DFT results

* tetragonal HfTiN₂ (P4/mmm, #123), As_N center (next to 4 Hf and 2 Ti), with 12.5% arsenic: DFT-PBEsol lattice constant a 3.220 Å, unit-cell parameter c 4.434 Å, average nearest-neighbor distance at the 6-coordinate dopant site 2.421 Å, ΔV_atom/V_atom 9.772 %
* Ta4NbC5 (C2/m), W substituting for Ta (site 2 of 2), 1 in 12: DFT-r2SCAN energy of substitution 1.88 eV